Cu [Fm-3m, No. 225], Ni_Cu–S_Cu defect pair, 108-site supercell, 2.21 Å apart, on lattice sites 2.53 Å apart, sharing 4 host neighbours by PBEsol on rescaled r2SCAN geometries (remark: the same calculation in r2SCAN missed its lab check on indium's pairs in Cu and Ag) → binding energy E<sub>b</sub> (positive values indicate an attractive interaction) 0.121 eV